First-principles data

vacancy-ordered double perovskite Cs2PdBr6 (space group Fm-3m) by r2SCAN+rVV10 shifted to the HSE06 gap -> direct absorption at 589 nm 3.8 per μm, efficiency of an ideal solar cell 0.5 μm thick by direct absorption 14.8 %